melt-quenched amorphous InGaZnO4 (quench rate 270 K/ps), O atom (neighbours Ga at 1.81 Å (which has 4 O), In at 2.07 Å (6 O), In at 2.26 Å (6 O)), defect-free, quenched sample 1, 1 eV broadening, energy scale calibrated to ZnO's measured peak by LAK with a full core hole on r2SCAN geometries (remark: not checked against measurements; a learned potential made the glass) => cross section at the 1st of 2 maxima in the O K-edge NEXAFS spectrum 1.01 Mb, σ_abs at O K-edge peak 2 of 2 0.77 Mb